DFT results

r2SCAN meta-GGA predicts that an O atom (neighbours Ga at 1.81 Å (which has 4 O), Zn at 1.92 Å (4 O), In at 2.17 Å (4 O); 3.32 Å from the defect) at an O vacancy (charge 0; the missing O was bonded to 2 In and 1 Ga; nearest metals In at 1.5 Å, Ga at 1.7 Å, In at 2.5 Å, Zn at 3.2 Å and In at 3.5 Å) in low-density amorphous InGaZnO₄ (5.53 g/cm³) (remark: such values missed their lab check; a learned potential made the glass) has a ¹⁷O quadrupolar coupling constant C_Q of 4.19 MHz and an asymmetry η_Q of the quadrupole coupling tensor of 0.81. HSE06 on r2SCAN geometries gives an O atom (bonded to 2 In, 1 Ga and 1 Zn; 2.73 Å from the defect) at an O vacancy holding two H (charge +2; as one H on metal and a hydroxyl; the missing O was bonded to 3 In and 1 Zn; nearest metals In at 2.0 Å, Zn at 2.1 Å, In at 2.3 Å, In at 2.7 Å and Ga at 3.1 Å) in amorphous In-Ga-Zn-O (In:Ga:Zn = 4:2:3) (remark: such values missed their lab check; a learned potential made the glass; the sign means little, as η is near 1) a ¹⁷O quadrupolar coupling constant C_Q of -2.04 MHz. LAK on r2SCAN geometries gives an O atom (bonded to 1 In, 2 Ga and 1 Zn at 1.89 to 2.24 Å) in amorphous In-Ga-Zn-O (In:Ga:Zn = 2:2:1) (melt-quench model no. 7, without defects) (remark: such values missed their lab check; a learned potential made the glass) a ¹⁷O quadrupolar coupling constant C_Q of 1.62 MHz. HSE06 on r2SCAN geometries predicts that an O atom (bonded to 3 In and 1 Zn; 3.93 Å from the defect) at an O vacancy holding two H (charge 0; as two H on metals; the missing O was bonded to 2 In and 1 Zn; nearest metals In at 2.1 Å, In at 2.1 Å, Zn at 2.2 Å, In at 3.2 Å and Zn at 3.2 Å) in amorphous In-Ga-Zn-O (In:Ga:Zn = 5:1:3) (remark: such values missed their lab check; a learned potential made the glass) has a ¹⁷O quadrupolar coupling constant C_Q of 1.28 MHz. LAK on r2SCAN geometries gives an O atom (bonded to 1 Ga and 3 Zn; 3.35 Å from the defect) at an O vacancy (charge 0; the missing O was bonded to 1 In and 3 Zn; nearest metals Zn at 1.5 Å, Zn at 1.6 Å, In at 2.0 Å, Zn at 3.1 Å and Ga at 3.6 Å) in amorphous In-Ga-Zn-O (In:Ga:Zn = 2:1:2) (remark: such values missed their lab check; a learned potential made the glass) a ¹⁷O quadrupolar coupling constant C_Q of -3.15 MHz. HSE06 on r2SCAN geometries gives an O atom (bonded to 1 In and 4 Zn at 2.00 to 2.42 Å) in amorphous In-Ga-Zn-O (In:Ga:Zn = 2:1:1) (melt-quench model no. 4, without defects) (remark: such values missed their lab check; a learned potential made the glass) a ¹⁷O quadrupolar coupling constant C_Q of 1.84 MHz. r2SCAN meta-GGA gives an O atom (bonded to 2 In and 2 Zn; 3.66 Å from the defect) at interstitial H (charge +1; as a hydroxyl; nearest metals In at 2.5 Å, Zn at 2.5 Å, In at 2.7 Å, In at 2.7 Å and Zn at 2.7 Å) in amorphous In-Ga-Zn-O (In:Ga:Zn = 1:1:2) (remark: such values missed their lab check; a learned potential made the glass) a ¹⁷O quadrupolar coupling constant C_Q of 2.35 MHz and an asymmetry η_Q of the quadrupole coupling tensor of 0.63. HSE06 on r2SCAN geometries gives an O atom (bonded to 4 Ga; 3.22 Å from the defect) at an O vacancy (charge 0; the missing O was bonded to 3 Ga; nearest metals Ga at 1.6 Å, Ga at 1.6 Å, Ga at 1.9 Å, Ga at 3.4 Å and Ga at 3.5 Å) in am-Ga₂O₃ (remark: such values missed their lab check; a learned potential made the glass) a ¹⁷O quadrupolar coupling constant C_Q of 2.31 MHz.